Simulation summary

WC gives Ni2IrRu4 (#156) (remark: doubtful: it includes the strain energy of another functional's geometry) a formation energy per atom of 0.07 eV atom⁻¹.
DFT (LDA) gives InCu2Hf (#225) (remark: doubtful: it includes the strain energy of another functional's geometry) a formation energy per atom of -0.21 eV atom⁻¹.
DFT-HSE06 predicts that Ti6MoCo5 (Cmmm) (remark: doubtful: it includes the strain energy of another functional's geometry) has a formation energy per atom of -0.12 eV atom⁻¹.
DFT-PBEsol predicts that Mg3ScNi4 (P4/mmm) has a formation energy per atom of -0.21 eV atom⁻¹.
DFT-HSE06 gives Bi2InTi5 (#140) (remark: doubtful: it includes the strain energy of another functional's geometry) a formation energy per atom of -0.22 eV atom⁻¹.
DFT-PBEsol gives Cs2P3 (#69) a formation energy per atom of -0.49 eV atom⁻¹.
vdW-DF-C09 predicts that Pt3NiO8 (#164) has a formation energy per atom of -0.83 eV atom⁻¹.
optB88-vdW gives W3SeS (Cmcm) (remark: doubtful: it includes the strain energy of another functional's geometry) a formation energy per atom of 0.00 eV atom⁻¹.
r2SCAN+D3(BJ)-ATM gives FrCdI3 (C2/m) a formation energy per atom of -1.35 eV atom⁻¹.
DFT (LDA) gives CrMo2W (#99) (remark: doubtful: it includes the strain energy of another functional's geometry) a formation energy per atom of 0.08 eV atom⁻¹.
SOGGA11 predicts that Cu2Sr3BaAs2O2 (#6) has a formation energy per atom of -1.28 eV atom⁻¹.
DFT-PBEsol predicts that Ni4Fe3Mn3 (#123) (remark: doubtful) has a formation energy per atom of -0.01 eV atom⁻¹.
DFT-PBEsol predicts that Mg2Zr6Co5Ru3 (Pm) has a formation energy per atom of -0.36 eV atom⁻¹.
DFT-PBEsol predicts that Sn2Pb2SeSTe2 (#25) has a formation energy per atom of -0.38 eV atom⁻¹.
PET-OMAD-S (machine-learned potential) predicts that Sn5MgTe6 (#12) has a formation energy per atom of -0.38 eV atom⁻¹.
DFT-PBEsol predicts that GaAgAu2Sc4 (#166) has a formation energy per atom of -0.66 eV atom⁻¹.
AM05 predicts that Fe2SrO6 (#162) (remark: doubtful: it includes the strain energy of another functional's geometry) has a formation energy per atom of -1.55 eV atom⁻¹.
DFT-r2SCAN predicts that AlTa (#141) has a formation energy per atom of -0.23 eV atom⁻¹. As measured, AlTa (phase not stated) has a formation enthalpy of -19.2 kcal/mol (298 K).
BEEF-vdW gives VNbZrCaO8 (#119) a formation energy per atom of -2.94 eV atom⁻¹.
DFT-PBEsol predicts that AlGa2AsS3 (#8) has a formation energy per atom of -0.64 eV atom⁻¹.
r2SCAN-L gives Ru3Nb5 (#123) (remark: doubtful: it includes the strain energy of another functional's geometry) a formation energy per atom of -0.19 eV atom⁻¹.
DFT-r2SCAN gives ordered CdS0.5Te0.5 (#122) a formation energy per atom of -0.66 eV atom⁻¹.
DFT-PBEsol predicts that Zr4AuAs (P4/mcc) has a formation energy per atom of -0.68 eV atom⁻¹.
DFT-r2SCAN predicts that Sr4SbAsBr2 (I-4m2) has a formation energy per atom of -1.83 eV atom⁻¹.